Computed values

Compound, Symmetry, Method, Formation energy [eV per atom]
ordered Ba0.5Sr0.5H2, Pmc21, rev-vdW-DF2, -0.60